{"formula": "monoclinic SrP3", "sg": "C2/m", "xc": "HSE06 + spin-orbit coupling", "intrinsic conductivity per relaxation time σ/τ at 300 K along the least conductive axis [×10¹⁸ per Ω m s]": 0.0013, "intrinsic conductivity per relaxation time σ/τ at 600 K along the least conductive axis [×10¹⁸ per Ω m s]": 0.086, "intrinsic conductivity per relaxation time σ/τ at 900 K along the least conductive axis [×10¹⁸ per Ω m s]": 0.46}
{"formula": "trigonal ordered ZnTe0.5Se0.5", "sg": "P3m1", "xc": "r2SCAN", "Kurtz–Perry effective second-harmonic generation coefficient dKP [pm/V]": 21.2, "maximum SHG coefficient d for parallel pump and harmonic polarizations [pm/V]": 47.7, "Miller's ratio [pm/V]": 0.095}